Calculated properties

## In2GaN3 in #156
r2SCAN results
θD from elastic constants: 429.9 K

## NbMoN2 in #164
PBE results
θD from elastic constants: 740.4 K

## PbGe2C3 in P3m1
PBEsol results
θD from elastic constants: 502.2 K

## SiGe in #44
Tersoff (force field) results
θD from elastic constants: 449.8 K

## SiSn in Pm-3m
GFN1-xTB (tight binding) results
θD from elastic constants: 249.1 K

## SiTeO4 in #65
PBE results
θD from elastic constants: 592.8 K

## wurtzite AlSb in P63mc
PBE results
θD from elastic constants: 279.0 K
measured: AlSb (zincblende, F-43m): Debye temperature = 292 K (300 K)

## AlBP2 in #160
r2SCAN results
θD from elastic constants: 719.3 K